{"formula": "Sn3N4", "sg": "I-43d", "xc": "TPSS", "m_e* [m0]": 0.11}
{"formula": "Ba2BiTaO6", "sg": "Pmm2", "case": "+2% uniaxial strain along [001]", "xc": "PBE", "m_e* [m0]": 1.17}